DFT results

tetragonal intermetallic MnCo₄Al₅ in P4/mmm (uniaxial [100] strain of -0.75%) was studied in PET-OMat-S (machine-learned potential), where its V/N equals 11.8 Å³ per atom. Within DFT-r2SCAN, tetragonal intermetallic Ru₅Pt₄ in I4/mmm (uniaxial [110] strain of +1%) is found to have a V/N of 14.3 Å³ per atom.